Computed values

Compound & Symmetry & Functional & Calculated E$_g$ [eV] \\
\hline
orthorhombic NbTa$_2$N$_3$ & No. 38 & HSE06 & 0.00 \\